DFT results

With r²SCAN, we obtain for Ba4AsSe2Br (P2/m) a hole mass (harmonic mean over directions) of 0.536 m_e.